Simulation summary

product complex of the gas-phase protolysis Mo((CH3)3CN)2(N(CH3)2)2 + HCOOH → Mo((CH3)3CN)2(N(CH3)2)(HCOO) + HN(CH3)2, multiplicity = 1 by ωB97X-D3(BJ) -> Mo-N distance (bond that the reaction breaks) 2.27 Å, Mo-N Mayer bond order (bond that the reaction breaks) 0.45, H-O distance (bond that the reaction breaks) 1.84 Å, H-O Mayer bond order (bond that the reaction breaks) 0.11, Mo-O distance (bond that the reaction forms) 2.13 Å, Mo-O Mayer bond order (bond that the reaction forms) 0.50
reaction of MoO(NH2)Cl3 with NH3 to form MoO(NH2)2Cl2 and HCl in the gas phase by ωB97X-D3(BJ) -> Mo-N distance (new bond in the first product) 1.91 Å, Mo-N Mayer bond order (new bond in the first product) 1.24, Hirshfeld charge on the Mo in the first product 0.86 e, H-Cl distance (new bond in the second product) 1.28 Å, H-Cl Mayer bond order (new bond in the second product) 0.99